{"formula": "non-crystalline In–Ga–Zn oxide with [In]:[Ga]:[Zn] = 1:3:6", "case": "Zn atom (bonded to 3 O; to 4 O without the defect; 2.88 Å from the defect) at interstitial H (charge -1; as a hydroxyl; nearest metals Zn at 2.5 Å, Ga at 2.5 Å, In at 2.6 Å, Zn at 2.6 Å and Zn at 2.9 Å)", "xc": "LAK on r²SCAN geometries", "remark": "such values missed their lab check; a learned potential made the glass; metals trap two of the electrons, and in HSE06 such forms are almost never as stable as charge +1; includes a lasting rearrangement of the glass", "⁶⁷Zn NQCC (C_Q) [MHz]": 21.8}
{"formula": "gas-phase reaction MoOCl4 + SiF(OH)(OSiH3)2 → Mo(OSiF(OSiH3)2)(OH)Cl4", "case": "second reactant: a molecular model of a silanol beside a fluoride; surface modeled: silica", "xc": "ωB97M-V//ωB97X-D3(BJ)", "remark": "not checked against measurements", "ΔH_rxn at 298 K [kJ mol⁻¹]": 44.8, "molar Gibbs energy change on reaction at 100 °C and a pressure of 1 bar [kJ mol⁻¹]": 122.7, "molar Gibbs energy change on reaction at 200 °C and a pressure of 1 bar [kJ mol⁻¹]": 143.5, "molar Gibbs energy change on reaction at 300 °C and a pressure of 1 bar [kJ mol⁻¹]": 164.1, "molar Gibbs energy change on reaction at 400 °C and a pressure of 1 bar [kJ mol⁻¹]": 184.4}
{"formula": "a-Al2O3-coated a-InGaZnO4", "case": "Al atom (bonded to 3 O at 1.76 to 1.78 Å and 1 N at 1.82 Å; bonded to the added N; 0.5 Å into the amorphous Al2O3 from the interface) at an O vacancy with added NH (charge 0; 1.2 Å into the amorphous InGaZnO4 from the interface) in a stack", "xc": "r²SCAN ΔSCF on HSE06 geometries", "remark": "atoms' shifts narrowly missed their lab check; one small model of the interface; the frozen core made Al's shifts 12% off in test molecules", "Al 2p core-level shift with respect to the mean binding energy in the interior of a-Al2O3 without the defect [eV]": -0.44}
{"formula": "an isolated pair of neutral F and Hg atoms", "case": "lowest electronic state found, head-on collision, by centre-of-mass energy", "xc": "scalar-relativistic r²SCAN", "remark": "not checked against measurements", "closest-approach distance at 1 eV [Å]": 1.626, "closest-approach distance at 3 eV [Å]": 1.543, "closest-approach distance at 10 eV [Å]": 1.389, "closest-approach distance at 30 eV [Å]": 1.200, "closest-approach distance at 100 eV [Å]": 0.957, "closest-approach distance at 300 eV [Å]": 0.732}
{"formula": "amorphous HfO2 on amorphous SiO2", "case": "Hf atom (bonded to 7 O at 2.06 to 2.33 Å; 3.3 Å into the amorphous HfO2 from the interface) in a stack", "xc": "PBEsol ΔSCF on HSE06 geometries", "remark": "atoms' shifts narrowly missed their lab check; one small model of the interface; the frozen core made Hf's shifts 21% too large in test molecules", "Hf 4f core-electron binding energy shift (ΔCEBE), with the a-HfO2 interior average set to zero [eV]": 0.21, "initial-state Hf 4f core-level shift with respect to the average line position inside the a-HfO2 [eV]": 0.21, "final-state contribution to the Hf 4f core-level shift relative to the mean line inside the amorphous HfO2 [eV]": 0.00}
{"formula": "CuI(110)", "case": "reaction Cu* + I* + HNMe2(g) → Cu vacancy + Cu(NMe2)(g) + HI(g) at a top Cu atom (originally bonded to 3 I), 1.52 nm² cell", "xc": "RPBE//r²SCAN+rVV10", "remark": "r2SCAN+rVV10 missed its lab check on which materials etch; includes a rearrangement of the surface; the vacancy's form may be peculiar to r2SCAN+rVV10", "overall reaction energy per removed atom [eV]": 3.58}
{"formula": "gas-phase dissociation BMeF2 → BMeF + F", "xc": "CCSD(T)//ωB97X-D3(BJ)", "remark": "not checked against measurements", "bond cleavage energy at 0 K [eV]": 7.41}
{"formula": "amorphous TiO2 with 4.1 OH per nm²", "case": "reaction O-H* + RuCpEt(CO)2 → O-Ru(C5H5)(CO)2* + C2H6 (RuCpEt(CO)2 = dicarbonyl(cyclopentadienyl)(ethyl)ruthenium), 1.46 nm² cell, gas at 10 Pa", "xc": "transition-state theory on ωB97M-V//r²SCAN+rVV10", "remark": "r2SCAN+rVV10 missed its lab check on sticking probabilities; one patch of a glass that a learned potential made", "Arrhenius activation energy for reaction from the adsorbed state (250 °C) [eV]": 1.03, "decadic logarithm of the rate coefficient in s⁻¹ for reaction out of the adsorbed state at 250 °C": 2.7, "common logarithm of the rate coefficient for the reverse process (per second) at 250 °C": -3.4, "lg of the reactive collision probability at the surface at 250 °C": -6.4}
{"formula": "gas-phase reaction As(CF3)3 → As(CF3)2 + CF3", "xc": "a collision-limit estimate on r²SCAN-D4//PBE0-D3(BJ)", "remark": "not checked against measurements", "log10 of the upper limit to the high-pressure-limit rate constant (s⁻¹) at 200 °C": -6.2, "log10 of the upper limit to the high-pressure-limit rate constant (s⁻¹) at 300 °C": -1.6, "log10 of the upper limit to the high-pressure-limit rate constant (s⁻¹) at 400 °C": 1.6}
{"formula": "amorphous Ta2O5 surface bearing 4.7 OH groups per nm²", "case": "reaction O-[C4H12NSi]* + MoO2Cl2 → O-MoOCl2(O[C4H12NSi])* at a full inhibitor layer of bis(dimethylamino)dimethylsilane (bound by SiMe2(NMe2)2 + H* → SiC4H12N* + C2H7N; 3.1 per nm²), at a gas pressure of 10 Pa, in a 1.27 nm² simulation cell", "xc": "transition-state theory on rev-vdW-DF2//r²SCAN+rVV10", "remark": "not checked against measurements; one patch of a glass that a learned potential made; the product can fall back, so it assumes a further step that takes 1 s; the slab has a lower form; with estimated vibrations", "log10 of net reaction events per site per second at 250 °C, disregarding competing reactions": -16.2, "log10 of net reaction events per site per second at 400 °C, disregarding competing reactions": -15.0, "log10 of net reaction events per site per second at 550 °C, disregarding competing reactions": -14.8}
{"formula": "the gas-phase dissociative electron attachment e⁻ + TaO(OH) → TaO⁻ + OH", "xc": "CCSD(T)//ωB97X-D3(BJ)", "remark": "not checked against measurements", "minimum energy thermochemically required for the reaction at 0 K [eV]": 4.12}
{"formula": "ZnO", "case": "As_Zn, direction-averaged, defect charge +3, carrier-phonon scattering not included", "xc": "HSE06 (partly with r²SCAN force constants) + T-matrix and Boltzmann transport", "remark": "the same calculation in r2SCAN missed its lab check on dopants that give free carriers; the defect's scattering is probably a little low", "critical defect concentration for a 10% drop in κ_L at 300 K [per cm³]": 6.1e+18, "critical defect concentration for a 50% drop in κ_L at 300 K [per cm³]": 1.1e+20}